{"compound": "trigonal Ba6ZnMn2Cl6F12", "space_group": "P-3", "method": "r2SCAN+U", "spontaneous magnetization [T]": 0.23}
{"compound": "Cu2GaSe2S", "space_group": "Cc", "method": "r²SCAN", "incompressibility [GPa]": 76}
{"compound": "orthorhombic Sr2Rh4PtB4", "space_group": "Fmmm", "method": "r²SCAN", "modulus of rigidity (G) [GPa]": 89.1, "Young modulus [GPa]": 227, "Poisson's ratio σ": 0.27, "density [g/cm^3]": 8.66, "bulk modulus [GPa]": 165, "A^U": 0.25}
{"compound": "rhombohedral Ba3CaPdO6", "space_group": "R-3c", "method": "HSE", "theoretical band gap [eV]": 3.51}
{"compound": "RbHgIrF6", "space_group": "P312", "system": "193Ir Mössbauer spectrum", "method": "r²SCAN", "Ir isomer shift relative to Ir metal [mm/s]": -2.74}
{"compound": "monoclinic K2Ce2TiS6", "space_group": "C2/m", "method": "r2SCAN+rVV10", "ΔH_f [eV per atom]": -1.90}
{"compound": "Sr5Ni2", "space_group": "C2/c", "method": "r²SCAN", "ΔH_f [eV per atom]": 0.09}
{"compound": "Ni3Cu3Zn2", "space_group": "Pmmm", "method": "r²SCAN", "incompressibility [GPa]": 174}
{"compound": "tetragonal MgHf2Ir3", "space_group": "P4/mmm", "system": "iridium-193 Mössbauer spectra", "method": "r²SCAN", "site-averaged isomer shift δ_IS (rel. to Ir metal) [mm/s]": 0.80}
{"compound": "monoclinic Mg2RhIr", "space_group": "Cm", "method": "r²SCAN", "volume-normalized absorption cross section of a small nanosphere in water (400–700 nm) [μm²/μm³]": 12, "volume-normalized absorption cross section of a small nanosphere in water (700–1350 nm) [μm²/μm³]": 4.1}
{"compound": "cubic DyNi4Au", "space_group": "F-43m", "method": "r²SCAN", "remark": "4f moments left out", "d ln M/d ln V": 1.85, "bulk modulus [GPa]": 162}
{"compound": "tetragonal Mg2InBi", "space_group": "P4/mmm", "method": "r2SCAN+rVV10", "reflectivity (450 nm) [%]": 72, "reflectivity (550 nm) [%]": 67, "reflectivity (633 nm) [%]": 62, "reflectivity (650 nm) [%]": 62}
{"compound": "monoclinic Tl4Sb2O5", "space_group": "Cm", "method": "r2SCAN shifted to the HSE06 gap", "theoretical absorption threshold measured from the band-gap energy [eV]": 0.50, "photon energy at which the direct absorption coefficient reaches 10 μm⁻¹ [eV]": 3.22, "direct absorption coefficient at 589 nm [per μm]": 0.00, "ideal PCE at 0.5 μm absorber thickness (direct transitions only) [%]": 4.3}
{"compound": "Ca2Ni2In", "space_group": "C2/c", "method": "r²SCAN", "ε″ (interband, 3 eV)": 8.9, "ε″ (interband, 5 eV)": 3.1}
{"compound": "trigonal Ti8Zn2C3N3", "space_group": "P-3m1", "method": "r²SCAN", "volume-normalized absorption cross section of a small nanosphere in water (400–700 nm) [μm²/μm³]": 17, "volume-normalized absorption cross section of a small nanosphere in water (700–1350 nm) [μm²/μm³]": 5.6}
{"compound": "tetragonal NbPd12Sn3", "space_group": "P4/mmm", "method": "r²SCAN", "ε″ (interband, 0.5 eV)": 52, "ε″ (interband, 0.75 eV)": 36, "ε″ (interband, 1 eV)": 49, "ε″ (interband, 1.25 eV)": 55, "ε″ (interband, 1.5 eV)": 47, "ε″ (interband, 2 eV)": 36}
{"compound": "triclinic In(NH3)3Cl3", "space_group": "P-1", "method": "r2SCAN+rVV10", "mean Bader basin volume V_Bader of In [Å³]": 13.1, "mean Bader basin volume V_Bader of N [Å³]": 15.3, "mean Bader basin volume V_Bader of H [Å³]": 3.5, "mean Bader basin volume V_Bader of Cl [Å³]": 31.5}
{"compound": "orthorhombic La2Pd6Si", "space_group": "Immm", "method": "r²SCAN", "La 5d orbital occupancy per atom": 1.9, "occupied La 5d band center relative to the Fermi level [eV]": -3.44, "La 4f orbital occupancy per atom": 0.2, "occupied La 4f band center relative to the Fermi level [eV]": -2.91, "Pd 4d orbital occupancy per atom": 9.3, "occupied Pd 4d band center relative to the Fermi level [eV]": -3.50}
{"compound": "orthorhombic AuSn", "space_group": "Cmcm", "method": "r²SCAN", "main component V_zz of the EFG tensor at Sn [×10²¹ V/m²]": 3.88, "η of the EFG at Sn": 0.49}
{"compound": "trigonal EuMg5Bi2Sb2", "space_group": "P-3m1", "method": "r2SCAN+rVV10", "spontaneous magnetization [T]": 0.29, "spin polarization P at the Fermi energy [%]": 94}
{"compound": "orthorhombic RbBa2US5", "space_group": "Immm", "method": "r2SCAN+rVV10", "electron effective mass m_n* (density of states) [m₀]": 5.9, "effective density of states in the conduction band at 300 K [per cm³]": 3.6e+20, "CB1–CB2 separation within the CBM spin channel [eV]": 0.01, "hole density-of-states effective mass [m₀]": 23, "N_v at 300 K [per cm³]": 2.7e+21, "separation of the two highest valence bands in the VBM spin channel [eV]": 0.15}
{"compound": "tetragonal Mn3Ni4Ga", "space_group": "I4/mmm", "method": "r²SCAN", "μ_Ni [μB]": 0.78, "μ_Ga [μB]": -0.04}
{"compound": "tetragonal Co6AlGe", "space_group": "P4/mmm", "method": "r²SCAN", "ε″ (interband, 3 eV)": 12, "ε″ (interband, 5 eV)": 6.9}
{"compound": "triclinic HgV2O2F8", "space_group": "P-1", "method": "r2SCAN+rVV10 shifted to the HSE06 gap", "photon energy at which the direct absorption coefficient reaches 1 μm⁻¹ [eV]": 5.09, "theoretical absorption threshold measured from the band-gap energy [eV]": 0.21, "photon energy at which the direct absorption coefficient reaches 10 μm⁻¹ [eV]": 5.32, "direct absorption coefficient at 589 nm [per μm]": 0.00, "ideal PCE at 0.5 μm absorber thickness (direct transitions only) [%]": 0.0}